r²SCAN gives tetragonal Ga4NiPa2Te2 (I4/mmm) a net moment of 0.0 μB per atom.
r2SCAN+rVV10 predicts that cubic WZr (Pm-3m) has a net moment of 0.0 μB per atom.
r²SCAN predicts that tetragonal IrNiRh2 (P4mm) (remark: the magnetic order is undecided) has a net moment of 0.2 μB per atom.
r2SCAN+rVV10 predicts that cubic perovskite CsCaCl3 (Pm-3m) has a net moment of 0.0 μB per atom.
r²SCAN predicts that trigonal C2N10Na2Th5 (P-3m1) has a net moment of 0.0 μB per atom.
r²SCAN gives orthorhombic B7Cd2Ni7 (Cmcm) a net moment of 0.0 μB per atom.
r2SCAN+D4 predicts that rhombohedral AlBiO3 (R-3) has a net moment of 0.0 μB per atom.
r²SCAN gives Sr3Sb2O3 (P63) a net moment of 0.0 μB per atom.
r2SCAN+rVV10 gives trigonal nickel diselenide (P-3m1) a net moment of 0.0 μB per atom.
r²SCAN predicts that AlSi34BC34N2 (P3m1) has a net moment of 0.0 μB per atom.
r2SCAN+rVV10 predicts that monoclinic BiCr2LiO8 (C2) has a net moment of 0.0 μB per atom.
r²SCAN gives orthorhombic Ca2DySi3 (Cmcm) (remark: 4f moments left out) a net moment of 0.0 μB per atom.
r2SCAN+rVV10 predicts that rhombohedral B6O12Tl2Zr (R-3) has a net moment of 0.0 μB per atom.
r²SCAN gives orthorhombic PSSc (Cmce) a net moment of 0.0 μB per atom.
r²SCAN gives AcRhSi (P213) a net moment of 0.0 μB per atom.
r²SCAN gives trigonal GeInO6Ta (P312) a net moment of 0.0 μB per atom.